Calculated properties

With PBE+D3(BJ), we obtain for hexagonal WSeTe (P6_3mc, hexagonal) an electron effective mass m* of 0.42 m0.

Calculations on a sheet of GeBi2Te4 (in-plane uniaxial ε = +0.8%, ⊥ shortest lattice translation) with GLLB-SC yield an electron effective mass m* of 0.12 m0.

Calculations on orthorhombic bismuth selenobromide (Pnma, orthorhombic) with DFT (LDA) yield an electron effective mass m* of 0.26 m0.

With DFT (LDA), we obtain for tetragonal Ba3HfZr2O9 (P4/mmm, tetragonal) an electron effective mass m* of 0.47 m0.

With DFT-PBE, we obtain for Sn2STe (Pm) (remark: doubtful) an electron effective mass m* of 0.19 m0.

Calculations on Sn3SiO8 (Immm) (+1.5% biaxial strain in the (001) plane) with revPBE yield an electron effective mass m* of 0.21 m0.

With DFT-PBEsol, we obtain for rhombohedral ScGaO3 (R3c, rhombohedral) (remark: doubtful) an electron effective mass m* of 0.48 m0.

Calculations on rhombohedral LaLiH2F2 (R3m, rhombohedral) with PBE+D3(BJ) (remark: doubtful) yield an electron effective mass m* of 2.79 m0.

Calculations on Sr2PbTi3O9 (P4/mmm) with DFT-r2SCAN yield an electron effective mass m* of 0.66 m0.

Calculations on tetragonal YH2F (P4/mmm, tetragonal) with vdW-DF-C09 yield an electron effective mass m* of 0.76 m0.

With DFT-PBEsol, we obtain for forsterite (magnesium orthosilicate) (Pnma, orthorhombic) (uniaxially strained by +1.6% along [100]) an electron effective mass m* of 0.41 m0.

With DFT-PBE, we obtain for AlNO4 (P3221) an electron effective mass m* of 0.58 m0.

With PBE+D3(BJ), we obtain for hexagonal WMoS4 (P-6m2, hexagonal) ((0001) in-plane biaxial strain of +3%, no out-of-plane cell relaxation) an electron effective mass m* of 0.61 m0.

Calculations on InScZnO4 (R3m) (on the lattice of InGaZnO4) with DFT-PBEsol yield an electron effective mass m* of 0.28 m0.

With DFT-PBEsol, we obtain for monoclinic KCr3O8 (C2/m, monoclinic) (uniaxially strained by -1% along [001]) (remark: doubtful: the gap is so narrow that the bands may be inverted) an electron effective mass m* of 1.04 m0.

With DFT (LDA), we obtain for Pb4HgSnSe6 (P-3m1) an electron effective mass m* of 0.13 m0.

With DFT-PBE, we obtain for MgTe (P63mc) an electron effective mass m* of 0.17 m0.

Calculations on InF3 (Pm-3m) with DFT (LDA) yield an electron effective mass m* of 0.41 m0.

With r²SCAN+rVV10, we obtain for orthorhombic Hf3ZrO8 (Pmm2, orthorhombic) ((010) in-plane biaxial strain of +3%, no out-of-plane cell relaxation) (remark: doubtful: the result may have an error that comes from the set-up or the analysis) an electron effective mass m* of 0.98 m0.

Calculations on trigonal HfSiC2 (P3m1, trigonal) with DFT-PBE yield an electron effective mass m* of 0.76 m0.

With DFT-PBEsol, we obtain for monoclinic hafnium titanate (P2_1/c, monoclinic) (applied [001]–[010] shear of +6.75%) an electron effective mass m* of 1.04 m0.

Calculations on a sheet of PbTiBr6 (uniaxial ε = +1.6% along the shortest lattice translation) with DFT (LDA) (remark: doubtful) yield an electron effective mass m* of 2.24 m0.

With DFT-PBEsol, we obtain for tetragonal Sr2TiSnO6 (I4/m, tetragonal) (biaxial ε∥ = -0.5%, (001) plane) an electron effective mass m* of 0.63 m0.

With DFT-PBE, we obtain for Y6ScGaN8 (C2/m) (+1% uniaxial strain along [001], other dimensions held) an electron effective mass m* of 0.22 m0.